TlCl in Fm-3m, +2.25% uniaxial strain along [001], other dimensions held by GGA-PBE → lowest optical phonon at the zone centre (negative if imaginary) 42.81 cm⁻¹, mean electronic relative permittivity 3.957; vs measured: unstrained TlCl (Pm-3m): electronic permittivity = 5.1 (table mostly at 300 K)
Y2ScGaN4 in R-3m by GGA-PBE → lowest optical phonon at the zone centre (negative if imaginary) 65.34 cm⁻¹, mean electronic relative permittivity 10.05